We ran DFT (r2SCAN) on cubic YB12 [Fm-3m, #225] and found that its formation energy per atom is -0.26 eV per atom.